Simulation summary

DD-PBE0 on HSE06 geometries run on monoclinic GaInO₄Zn (P2/m), point defect Gaᵢ, Ga and Zn ordered in rows, charge +2, spin 1/2, about Cs symmetry, nucleus: In with 4 O at 2.07 to 2.12 Å, 2 Ga at 2.47 to 2.92 Å and 2 Zn at 2.89 Å, part of the defect and with the most spin (remark: this charge is never the stable one; the isotropic part lacks core polarization) finished: Fermi contact hyperfine parameter a of ¹¹⁵In = 3632 MHz, axial component of the ¹¹⁵In hyperfine tensor, (A∥ − a_iso)/2 = 81.9 MHz
r²SCAN on HSE06 geometries run on cubic In₂O₃, N_O-Ge_In complex, charge +1, spin 1/2, on the In site with 6 O at a mean 2.18 Å, about C1 symmetry, nucleus: In with 5 O at 2.13 to 2.32 Å and 1 N at 2.25 Å, 2.25 Å from the atom with the most spin (remark: this charge is never the stable one; the isotropic part lacks core polarization) finished: Fermi contact hyperfine parameter a of ¹¹⁵In = -147 MHz, axial component of the ¹¹⁵In hyperfine tensor, (A∥ − a_iso)/2 = -3.62 MHz